- orthorhombic ZnIn2GeN4 (space group Pmn21, orthorhombic): a fit to the RPA's screening (on r2SCAN's bands) inverse range of the dielectric screening 1.36 Å⁻¹